DFT results

dolomite-type MnB2SnO6
functional: HSE
computed widest gap near the Fermi level: 3.930 eV
computed gap between filled and empty levels: 3.930 eV
largest spin moment on one atom: 4.499 μB

GeBi2Te4 (space group R-3m), substitutional Y on the Bi site (Y_Bi), x_Y = 25%
functional: r2SCAN+rVV10
lattice constant a: 4.328 Å
mean distance from the doped site to its 6 nearest neighbours: 3.087 Å
change in volume per atom: -0.469 %

BiSb5Se9 (space group Cm)
functional: HSE06+D3
computed band gap: 0.5 eV

IrSnSe4 (space group C2/m), S substituting for Se (next to 1 Ir and 2 Sn), 1 in 24
functional: HSE06+D3(BJ)
remark: doubtful: it includes the strain energy of another functional's geometry
substitution energy: -0.2 eV

CrFeCo2 (space group C2/m)
functional: MEAM (force field)
volume: 11 Å³ per atom

Sc2Pd3Al (space group P-3m1), neutral vacant Pd site (Va_Pd) (next to 1 Al, 6 Pd and 7 Sc), 48-site supercell, all Δμ = 0 relative to the elemental phases
functional: HSE
remark: doubtful: it includes the strain energy of another functional's geometry
formation energy: 2.3 eV

Al5P3As2 (space group Cm), Sb substituting for P (site 2 of 3), 1 in 15
functional: HSE
computed widest gap near the Fermi level: 2.031 eV
computed gap between filled and empty levels: 2.031 eV

Pb4SnS3Se2 (space group Imm2), (100) facet, 8.4-Å-thick slab
functional: r²SCAN
surface energy: 0.2 J/m²

NiNb2S4Se2 (space group C2/m)
functional: PBEsol+DMFT
computed band gap: 0.0 eV

Cu3Au-type PtCu3, substitutional Sc on the Pt site (Sc_Pt), sublattice concentration 1/8
functional: r²SCAN
substitution energy: 0.0 eV

ScPtIn2 (space group Cmcm), (001) facet, 7.6-Å-thick slab
functional: HSEsol
density of states within about 0.2 eV of the Fermi level: 0.437 states/eV per atom

ordered Ta1.5Nb0.5VC3 (space group P4mm), neutral vacant vanadium site (Va_V) (site 2 of 2), supercell of 48 atoms
functional: r²SCAN
density of states within about 0.4 eV of the Fermi level: 0.362 states/eV per atom

Cr3C2 (space group R-3c), (0001) facet, 6.8-Å-thick slab
functional: r²SCAN
electron affinity: 5.7 eV

ThNiPb (space group F-43m)
functional: TM
remark: doubtful: the gap is so narrow that the bands may be inverted
electron effective mass: 0.25 electron masses

Cd4SSe2Te (space group Pma2), neutral Te-on-Se antisite (site 2 of 2), 32-atom cell
functional: GGA-PBEsol
computed widest gap near the Fermi level: 0.400 eV
computed gap between filled and empty levels: 0.400 eV

GaTaO4 (space group C2/m), (110) facet, 10.8-Å-thick slab
functional: HSE12s
electron affinity: 2.8 eV

Mg2GeSiO6 (space group P21/c), (010) surface, 7.6 Å film
functional: PBEsol+D3(BJ)
computed band gap: 2.6 eV

Ru3Pt2Ni (space group Cm), (010) surface, 6.8 Å film
functional: HSE03
magnetic moment: 0.7 μB per atom

CuSnSb2 (space group I-42d), (110) facet, 6.5-Å-thick slab
functional: DFT-LDA
remark: doubtful
density of states within about 0.2 eV of the Fermi level: 0.587 states/eV per atom

BiNbO4 (space group P-1), Mo substituting for Nb (site 2 of 2), 1 in 4
functional: r²SCAN
lattice constant a: 5.608 Å
lattice constant b: 7.712 Å
lattice constant c: 7.737 Å
mean distance from the doped site to its 6 nearest neighbours: 1.962 Å
change in volume per atom: -1.617 %

D019 WIr3 (space group P63/mmc), (0001) facet, 8.8-Å-thick slab
functional: r2SCAN+rVV10
surface energy: 3.2 J/m²

MgSiO3 post-perovskite (space group Cmcm), Bi substituting for Si, 25% Bi
functional: HSE
computed widest gap near the Fermi level: 3.113 eV
computed gap between filled and empty levels: 1.797 eV
net spin moment of the cell: 1 μB
largest spin moment on one atom: 0.435 μB
measured: undoped MgSiO3 (enstatite, Pbca): band gap = 8.8 eV (300 K, normal-incidence specular reflectance)

Fe5Sn (space group P-3m1)
functional: PET-OMat-S (machine-learned potential)
remark: without LO-TO splitting
highest zone-center phonon: 283 cm⁻¹

In4GaAlSb6 (space group Pmm2), P substituting for Sb (site 1 of 6), 1 in 12
functional: HSE
remark: doubtful
density of states within about 0.4 eV of the Fermi level: 0.303 states/eV per atom